{"compound": "MgCdZn2", "space_group": "Cmmm", "method": "r2SCAN+D4", "cell volume per atom [Å³ per atom]": 17.6}
{"compound": "Hf₂ZrMoC₄", "space_group": "Pmmm, orthorhombic", "method": "DFT-PBEsol", "cell volume per atom [Å³ per atom]": 11.7}
{"compound": "Ni₅AuSn₆", "space_group": "R-3, rhombohedral", "system": "-2.25% biaxial strain in the (0001) plane, other dimensions held", "method": "OFR2", "mean density of states in a window of roughly ±0.4 eV centred on EF [states/eV per atom]": 0.459}
{"compound": "Ni₂CuAuSn₈", "space_group": "I4/mmm, tetragonal", "method": "OFR2", "calculated bandgap [eV]": 0.00}
{"compound": "TiRu2RhAl2", "space_group": "Cmmm", "method": "DFT-PBEsol", "heat of formation [eV atom⁻¹]": -0.84}
{"compound": "SnAgGe", "space_group": "F-43m, cubic", "system": "on the lattice of SnPtGe", "method": "DFT-HSE06", "remark": "doubtful", "average electron speed at the Fermi level [10⁵ m/s]": 10.38}
{"compound": "Cs2AuAs", "space_group": "Cmcm", "method": "MACE-MPA-0 (machine-learned potential)", "remark": "doubtful: it relaxed to a cell whose proportions differ from the given one's by over 8%", "heat of formation [eV atom⁻¹]": -0.49}
{"compound": "BaLaPd2P2", "space_group": "P-3m1", "method": "DFT-PBEsol", "mean density of states in a window of roughly ±0.2 eV centred on EF [states/eV per atom]": 0.262, "VRH shear modulus G [GPa]": 39.65, "polycrystalline Young's modulus (Hill) [GPa]": 103.9, "elastic tensor component C11 [GPa]": 168.3, "elastic tensor component C12 [GPa]": 88.92, "elastic tensor component C13 [GPa]": 49.34}
{"compound": "ordered Ti₂Se₀.₅S₀.₅", "space_group": "P-6m2, hexagonal", "system": "on the lattice of Hf4SeS", "method": "DFT-HSE06", "calculated bandgap [eV]": 0.00}
{"compound": "IrBiP", "space_group": "P2₁/c, monoclinic", "method": "HSE12", "calculated bandgap [eV]": 0.56}
{"compound": "RuCoPbO₆", "space_group": "P312, trigonal", "method": "HSEsol", "remark": "doubtful", "calculated bandgap [eV]": 1.03}
{"compound": "Lu₂NS", "space_group": "R3m, rhombohedral", "method": "DFT (LDA)", "mean density of states in a window of roughly ±0.2 eV centred on EF [states/eV per atom]": 0.395, "average electron speed at the Fermi level [10⁵ m/s]": 4.200}